monoclinic zirconium nickel phosphide Zr₂NiP (P2₁/m) | r²SCAN | density: 6.76 g/cm³ | energy above competing phases: -34 meV/atom | cohesive energy: 5.93 eV/atom | states at Fermi level: 0.59 per eV per atom
tetragonal lanthanum cobalt nitride LaCoN₃ (P4bm) | r²SCAN (remark: the magnetic order is undecided) | net magnetic moment: 0.00 μB per atom